With r2SCAN+U, we obtain for AcCeK<sub>2</sub>O<sub>4</sub> (P2/m) an average volume of potassium atoms by Bader partitioning of 20.3 Å3, an average volume of cerium atoms by Bader partitioning of 19.0 Å3, an average volume of actinium atoms by Bader partitioning of 22.4 Å3 and an average volume of oxygen atoms by Bader partitioning of 17.7 Å3. With DFT (r2SCAN), we obtain for AlO<sub>6</sub>TiV (P4<sub>2</sub>nm) an average volume of aluminum atoms by Bader partitioning of 3.2 Å3, an average volume of titanium atoms by Bader partitioning of 6.8 Å3, an average volume of vanadium atoms by Bader partitioning of 6.1 Å3 and an average volume of oxygen atoms by Bader partitioning of 11.8 Å3. With DFT (r2SCAN), we obtain for La<sub>2</sub>NiRhSn<sub>4</sub> (Amm2) an average volume of lanthanum atoms by Bader partitioning of 24.0 Å3, an average volume of nickel atoms by Bader partitioning of 16.9 Å3, an average volume of rhodium atoms by Bader partitioning of 22.7 Å3 and an average volume of tin atoms by Bader partitioning of 26.6 Å3. Calculations on K<sub>3</sub>S<sub>6</sub>Th<sub>2</sub>Tl (C2/m) with r2SCAN+rVV10 yield an average volume of potassium atoms by Bader partitioning of 21.7 Å3, an average volume of thallium atoms by Bader partitioning of 30.8 Å3, an average volume of thorium atoms by Bader partitioning of 21.5 Å3 and an average volume of sulfur atoms by Bader partitioning of 34.4 Å3. With DFT (r2SCAN), we obtain for MnPd<sub>7</sub> (Cmmm) an average volume of manganese atoms by Bader partitioning of 10.7 Å3 and an average volume of palladium atoms by Bader partitioning of 15.5 Å3. With r2SCAN+rVV10, we obtain for NaAc2TaS6 (R-3) an average volume of sodium atoms by Bader partitioning of 7.8 Å3, an average volume of actinium atoms by Bader partitioning of 25.5 Å3, an average volume of tantalum atoms by Bader partitioning of 11.4 Å3 and an average volume of sulfur atoms by Bader partitioning of 27.9 Å3. With DFT (r2SCAN), we obtain for AsIn<sub>2</sub>Rh<sub>5</sub> (Pbam) an average volume of rhodium atoms by Bader partitioning of 16.2 Å3, an average volume of indium atoms by Bader partitioning of 13.8 Å3 and an average volume of arsenic atoms by Bader partitioning of 13.9 Å3. With DFT (r2SCAN), we obtain for NbP<sub>2</sub>Pd (Pnma) an average volume of niobium atoms by Bader partitioning of 12.5 Å3, an average volume of palladium atoms by Bader partitioning of 15.3 Å3 and an average volume of phosphorus atoms by Bader partitioning of 16.1 Å3. Calculations on F<sub>12</sub>K<sub>5</sub>Ti<sub>2</sub> (P1) with r2SCAN+U yield an average volume of potassium atoms by Bader partitioning of 19.7 Å3, an average volume of titanium atoms by Bader partitioning of 7.2 Å3 and an average volume of fluorine atoms by Bader partitioning of 16.8 Å3. With DFT (r2SCAN), we obtain for Ca3Ga4Ge4 (C2/m) an average volume of calcium atoms by Bader partitioning of 15.0 Å3, an average volume of gallium atoms by Bader partitioning of 22.0 Å3 and an average volume of germanium atoms by Bader partitioning of 26.9 Å3. With DFT (r2SCAN), we obtain for Ni<sub>6</sub>TiV (P-6m2) an average volume of titanium atoms by Bader partitioning of 8.7 Å3, an average volume of vanadium atoms by Bader partitioning of 9.3 Å3 and an average volume of nickel atoms by Bader partitioning of 11.9 Å3. With r2SCAN+rVV10, we obtain for TlGeCl3 (P21/m) an average volume of thallium atoms by Bader partitioning of 29.8 Å3, an average volume of germanium atoms by Bader partitioning of 19.8 Å3 and an average volume of chlorine atoms by Bader partitioning of 29.9 Å3. With DFT (r2SCAN), we obtain for potassium platinocyanide (K<sub>2</sub>Pt(CN)<sub>4</sub>) (Pccn) an average volume of potassium atoms by Bader partitioning of 21.3 Å3, an average volume of platinum atoms by Bader partitioning of 20.6 Å3, an average volume of carbon atoms by Bader partitioning of 11.5 Å3 and an average volume of nitrogen atoms by Bader partitioning of 23.6 Å3. With DFT (r2SCAN), we obtain for As<sub>3</sub>Na<sub>3</sub>Pd (C2/m) an average volume of sodium atoms by Bader partitioning of 9.5 Å3, an average volume of palladium atoms by Bader partitioning of 23.6 Å3 and an average volume of arsenic atoms by Bader partitioning of 31.9 Å3. Calculations on H<sub>2</sub>O<sub>3</sub>PRbSe (Cm) with DFT (r2SCAN) yield an average volume of rubidium atoms by Bader partitioning of 26.9 Å3, an average volume of hydrogen atoms by Bader partitioning of 1.3 Å3, an average volume of phosphorus atoms by Bader partitioning of 6.3 Å3, an average volume of oxygen atoms by Bader partitioning of 17.5 Å3 and an average volume of selenium atoms by Bader partitioning of 39.8 Å3. Calculations on Cu13Ge3WS16 (P-43n) with DFT (r2SCAN) yield an average volume of copper atoms by Bader partitioning of 13.4 Å3, an average volume of germanium atoms by Bader partitioning of 13.2 Å3, an average volume of tungsten atoms by Bader partitioning of 13.9 Å3 and an average volume of sulfur atoms by Bader partitioning of 22.6 Å3. Calculations on Al<sub>5</sub>MgSc<sub>2</sub> (Amm2) with DFT (r2SCAN) yield an average volume of scandium atoms by Bader partitioning of 12.4 Å3, an average volume of magnesium atoms by Bader partitioning of 6.3 Å3 and an average volume of aluminum atoms by Bader partitioning of 22.4 Å3. Calculations on IrRhTi<sub>6</sub> (Cmmm) with DFT (r2SCAN) yield an average volume of titanium atoms by Bader partitioning of 12.4 Å3, an average volume of rhodium atoms by Bader partitioning of 24.1 Å3 and an average volume of iridium atoms by Bader partitioning of 26.8 Å3. With DFT (r2SCAN), we obtain for B20 manganese monosilicide an average volume of manganese atoms by Bader partitioning of 10.7 Å3 and an average volume of silicon atoms by Bader partitioning of 12.9 Å3. Calculations on Pb2B2S5 (P41212) with DFT (r2SCAN) yield an average volume of lead atoms by Bader partitioning of 24.9 Å3, an average volume of boron atoms by Bader partitioning of 3.6 Å3 and an average volume of sulfur atoms by Bader partitioning of 25.4 Å3. Calculations on F<sub>8</sub>O<sub>5</sub>Y<sub>6</sub> (P2<sub>1</sub>/c) with DFT (r2SCAN) yield an average volume of yttrium atoms by Bader partitioning of 12.2 Å3, an average volume of oxygen atoms by Bader partitioning of 14.1 Å3 and an average volume of fluorine atoms by Bader partitioning of 13.1 Å3. With DFT (r2SCAN), we obtain for Pd<sub>5</sub>Sn<sub>2</sub>Y<sub>2</sub> (P4/mmm) an average volume of yttrium atoms by Bader partitioning of 15.6 Å3, an average volume of palladium atoms by Bader partitioning of 19.9 Å3 and an average volume of tin atoms by Bader partitioning of 23.2 Å3. With DFT (r2SCAN), we obtain for Cu<sub>2</sub>In<sub>4</sub>Sc<sub>3</sub> (C2/m) an average volume of scandium atoms by Bader partitioning of 12.9 Å3, an average volume of copper atoms by Bader partitioning of 18.9 Å3 and an average volume of indium atoms by Bader partitioning of 25.9 Å3. Calculations on Al<sub>2</sub>FeIr<sub>2</sub>NiTi<sub>2</sub> (P-4m2) with DFT (r2SCAN) yield an average volume of titanium atoms by Bader partitioning of 8.8 Å3, an average volume of iron atoms by Bader partitioning of 14.1 Å3, an average volume of nickel atoms by Bader partitioning of 14.2 Å3, an average volume of iridium atoms by Bader partitioning of 25.2 Å3 and an average volume of aluminum atoms by Bader partitioning of 5.5 Å3. Calculations on Sr2LaIrO6 (R-3) with DFT (r2SCAN) yield an average volume of strontium atoms by Bader partitioning of 17.2 Å3, an average volume of lanthanum atoms by Bader partitioning of 18.0 Å3, an average volume of iridium atoms by Bader partitioning of 11.2 Å3 and an average volume of oxygen atoms by Bader partitioning of 14.1 Å3. With DFT (r2SCAN), we obtain for GaLaNi<sub>2</sub> (R-3m) an average volume of lanthanum atoms by Bader partitioning of 22.9 Å3, an average volume of nickel atoms by Bader partitioning of 16.3 Å3 and an average volume of gallium atoms by Bader partitioning of 17.2 Å3. With DFT (r2SCAN), we obtain for silver(I) sulfate (Ag<sub>2</sub>SO<sub>4</sub>) (Fd-3m) an average volume of silver atoms by Bader partitioning of 16.6 Å3, an average volume of sulfur atoms by Bader partitioning of 3.5 Å3 and an average volume of oxygen atoms by Bader partitioning of 12.7 Å3. With DFT (r2SCAN), we obtain for AuSc<sub>4</sub>Se<sub>3</sub> (P2/c) an average volume of gold atoms by Bader partitioning of 32.8 Å3, an average volume of scandium atoms by Bader partitioning of 11.4 Å3 and an average volume of selenium atoms by Bader partitioning of 29.4 Å3. With DFT (r2SCAN), we obtain for NiZn6 (Cmcm) an average volume of nickel atoms by Bader partitioning of 13.1 Å3 and an average volume of zinc atoms by Bader partitioning of 14.0 Å3. Calculations on In<sub>3</sub>Pt<sub>3</sub>Sr (Pmmn) with DFT (r2SCAN) yield an average volume of strontium atoms by Bader partitioning of 18.7 Å3, an average volume of platinum atoms by Bader partitioning of 25.4 Å3 and an average volume of indium atoms by Bader partitioning of 19.0 Å3. Calculations on Al<sub>2</sub>Ga<sub>5</sub>La<sub>5</sub> (C2/m) with DFT (r2SCAN) yield an average volume of lanthanum atoms by Bader partitioning of 25.4 Å3, an average volume of gallium atoms by Bader partitioning of 30.3 Å3 and an average volume of aluminum atoms by Bader partitioning of 17.3 Å3. With DFT (r2SCAN), we obtain for GdAuSe2 (P-421m) an average volume of gadolinium atoms by Bader partitioning of 17.0 Å3, an average volume of gold atoms by Bader partitioning of 25.3 Å3 and an average volume of selenium atoms by Bader partitioning of 28.2 Å3.